DFT results

crystal & space group & case & theory & remark & result \\
\hline
CMo$_{2}$N$_{2}$Ta & P$\bar{6}$m2, no. 187 & V$_\text{N}^{0}$, 24-atom supercell, referenced to the pure elements & r²SCAN & - & defect formation energy 3.68 eV \\
Ba2PdAu6Si & R-3m & (11-20) surface, 9.9 Å film & PBEsol & - & work function Φ 4.13 eV \\
rock-salt CrN & - & Ta$_\text{Cr}$, substitution level 1/16 & HSE06 & not the ground state & DOS within ~0.4 eV of E$_{F}$ 0.102 states/eV per atom; spin polarisation near the Fermi level -38.57 %; largest single-site spin moment (m$_{max}$) 2.616 Bohr magnetons \\
Ti4IrCu & P4/mmm & (110) surface, 6.4 Å film & HSE03 & - & work function Φ 4.03 eV \\